Computed values

formula, space group, functional, reflectance trough wavelength [nm], reflectivity at the dip wavelength [%]
intermetallic ZrRhAu2, "I-4m2, tetragonal", DFT (r2SCAN), 420, 49
magnesium rhodium phosphide Mg2Rh2P, "P4/mbm, tetragonal", DFT (r2SCAN), 460, 43
intermetallic LaPt4Au, "F-43m, cubic", DFT (r2SCAN), 600, 47
intermetallic BaPt2Zn2, "I4/mmm, tetragonal", DFT (r2SCAN), 430, 45
NiBi2, Pnma, r2SCAN+rVV10, 440, 58
intermetallic Ca2Au3Sn2, "R-3m, rhombohedral", DFT (r2SCAN), 660, 57
intermetallic HfTa2, "P63/mmc, hexagonal", DFT (r2SCAN), 670, 55
thallium nickel selenide TlNi2Se2, "I4/mmm, tetragonal", DFT (r2SCAN), 620, 31
Sc4Si2N, "I4/mmm, tetragonal", DFT (r2SCAN), 430, 38
intermetallic Li2PtAl2, "R-3m, rhombohedral", DFT (r2SCAN), 410, 24
intermetallic BaZn2GaAl, "I-4m2, tetragonal", DFT (r2SCAN), 540, 53
Ca2Zn3Ga4Al, P-4m2, DFT (r2SCAN), 480, 53
Hf2Pt3Cu, P4mm, DFT (r2SCAN), 670, 32
lanthanum iridium platinum telluride La8Ir3PtTe4, "R-3m, rhombohedral", r2SCAN+rVV10, 730, 23
CaHf2Pt2, I4/mmm, DFT (r2SCAN), 560, 38
Pd2TeO6, "P42/mnm, tetragonal", DFT (r2SCAN), 540, 22